| formula | symmetry | case | theory | N(E) within ~0.2 eV of E<sub>F</sub> [states/eV per atom] | spin polarization P close to the Fermi level [%] | maximum local spin moment [Bohr magnetons] | E<sub>strained</sub> − E<sub>unstrained</sub> [meV atom⁻¹] | average in-plane stress (tensile positive) [GPa] |
|---|---|---|---|---|---|---|---|---|
| Mn<sub>6</sub>SiGeC<sub>2</sub> | I-42m | +3% equibiaxial strain in (001), other strain components zero | DFT (r2SCAN) | 0.446 | -2.08 | 3.261 | 25.46 | 10.68 |